At the LAK level, substitutional Ti on the Ta site (Ti$_\text{Ta}$) in AlB2-type TaB$_2$ (sublattice concentration 1/8) (remark: doubtful: it includes the strain energy of another functional's geometry) shows a substitutional energy of -1.61 eV. At the rev-vdW-DF2 level, substitutional Bi on the Ge site (Bi$_\text{Ge}$) in BaInAuGe$_2$ in No. 107 (sublattice concentration 1/10) (remark: doubtful: it includes the strain energy of another functional's geometry) shows a substitutional energy of 0.19 eV. According to r²SCAN+D3(BJ), substitutional As on the S site (As$_\text{S}$) (next to 2 Sn and 1 Zr) in ZrTiSn$_2$S$_8$ in No. 10 (sublattice concentration 1/16) has a substitutional energy of 2.35 eV. At the MACE-MPA-0 (machine-learned potential) level, Co substituting for Ru in SrRuIr2Ga4 in R-3m (1 in 4) shows a substitutional energy of 0.07 eV. At the DFT-PBEsol level, substitutional Pb on the Sn site (Pb$_\text{Sn}$) (site 1 of 2) in Cd$_3$Sn$_4$HgTe$_8$ in No. 12 (sublattice concentration 1/8) shows a substitutional energy of -0.05 eV. According to PET-OMAD-S (machine-learned potential), substitutional Ge on the As site (Ge$_\text{As}$) in Sr$_2$Ru$_2$As$_2$N in No. 12 (sublattice concentration 1/8) has a substitutional energy of 0.38 eV. At the hybrid DFT (HSE06) level, substitutional Cd on the Al site (Cd$_\text{Al}$) in B2 PdAl in No. 221 (sublattice concentration 1/16) (remark: doubtful: it includes the strain energy of another functional's geometry) shows a substitutional energy of 0.94 eV. According to r²SCAN+rVV10, substitutional Al on the Fe site (Al$_\text{Fe}$) in Ta$_3$W$_2$Fe in No. 123 (sublattice concentration 1/4) (remark: doubtful: it includes the strain energy of another functional's geometry) has a substitutional energy of -0.30 eV. At the PET-OMat-S (machine-learned potential) level, substitutional Ta on the Zr site (Ta$_\text{Zr}$) in MgZrAu$_6$ in No. 12 (sublattice concentration 1/4) shows a substitutional energy of 1.98 eV. According to hybrid DFT (HSE06), substitutional Ga on the Si site (Ga$_\text{Si}$) in CaPd$_2$GeSi in No. 107 (sublattice concentration 1/5) has a substitutional energy of 0.06 eV. At the hybrid DFT (HSE06) level, substitutional Si on the In site (Si$_\text{In}$) in In$_2$Ga$_2$P$_3$As in No. 38 (sublattice concentration 1/8) (remark: doubtful: it includes the strain energy of another functional's geometry) shows a substitutional energy of 1.43 eV. According to DFT-PBEsol, S substituting for O (next to 1 W) in wolframite-type MgWO4 in P2/c (1 in 16) has a substitutional energy of 4.32 eV. According to hybrid DFT (HSE06), substitutional Cd on the Mg site (Cd$_\text{Mg}$) (site 3 of 3) in Ba$_2$Mg$_4$Sn$_3$Ge in No. 21 (sublattice concentration 1/12) has a substitutional energy of 0.20 eV. At the rev-vdW-DF2 level, substitutional As on the Ge site (As$_\text{Ge}$) in BaPd$_3$Ge in No. 74 (sublattice concentration 1/6) (remark: doubtful: it includes the strain energy of another functional's geometry) shows a substitutional energy of -0.13 eV. At the hybrid DFT (HSE06) level, substitutional Ge on the Al site (Ge$_\text{Al}$) (8-fold site) in TiIr$_2$RhAl$_4$ in No. 166 (sublattice concentration 1/16) (remark: not the ground state; doubtful: it includes the strain energy of another functional's geometry) shows a substitutional energy of 1.32 eV. At the DFT (r2SCAN) level, substitutional In on the Au site (In$_\text{Au}$) (5-fold site) in YAu$_2$Al$_4$Si in No. 129 (sublattice concentration 1/8) shows a substitutional energy of 2.58 eV. According to hybrid DFT (HSE06), N substituting for O (2-fold site) in NaBiHf2O6 in R3 (1 in 18) has a substitutional energy of 5.37 eV. At the DFT (r2SCAN) level, substitutional Cl on the Br site (Cl$_\text{Br}$) (site 2 of 2) in Tl$_2$InBiBr$_6$ in No. 146 (sublattice concentration 1/18) shows a substitutional energy of -0.27 eV. At the DFT (r2SCAN) level, substitutional W on the Cd site (W$_\text{Cd}$) in Cu$_2$CdSnTe$_4$ in No. 121 (sublattice concentration 1/4) shows a substitutional energy of 3.44 eV. At the DFT (LDA) level, substitutional Pb on the Si site (Pb$_\text{Si}$) (4-fold site) in La$_2$TiRh$_4$Si$_3$ in No. 21 (sublattice concentration 1/9) (remark: doubtful: it includes the strain energy of another functional's geometry) shows a substitutional energy of 1.65 eV. According to DFT (r2SCAN), substitutional Zr on the Ti site (Zr$_\text{Ti}$) in TiRuAl$_5$ in No. 123 (sublattice concentration 1/4) has a substitutional energy of -0.51 eV. At the SG4 level, Cd substituting for Ga (16-fold site) in Y7Ga3N2 in P2/m (1 in 6) (remark: doubtful: it includes the strain energy of another functional's geometry) shows a substitutional energy of 0.51 eV. At the vdW-DF-C09 level, substitutional Cu on the Hg site (Cu$_\text{Hg}$) (site 1 of 3) in Ag$_4$Hg$_3$Sn$_2$Se$_9$ in No. 1 (sublattice concentration 1/6) (remark: doubtful: it includes the strain energy of another functional's geometry) shows a substitutional energy of 0.58 eV. According to DFT (r2SCAN), substitutional Pb on the Al site (Pb$_\text{Al}$) in GaAl$_2$BP$_4$ in No. 38 (sublattice concentration 1/8) has a substitutional energy of 2.98 eV.